| Crystal | Symmetry | Theory | Result |
|---|---|---|---|
| Ba3Zn2Sn2 | C2/m | r²SCAN | Fermi-level density of states 0.50 per eV per atom |
| Ta2Co3Ni2 | C2/m | r²SCAN | net magnetic moment μ 0.4 μ_B/atom |
| LaYTe3 | Pnma | HSE | calculated band gap 0.6 eV |
| C10H11N3O2 | P-1 | r2SCAN+rVV10 | density of states effective mass for electrons 9.3 mₑ; effective density of states for electrons at T = 300 K 7.1e+20 cm^-3; energy offset of the second conduction band from the first 0.13 eV; m_h 2.6 mₑ; density-of-states mass m_d* for holes 3.3 mₑ; effective density of states at the valence band edge at 300 K 1.5e+20 cm^-3 |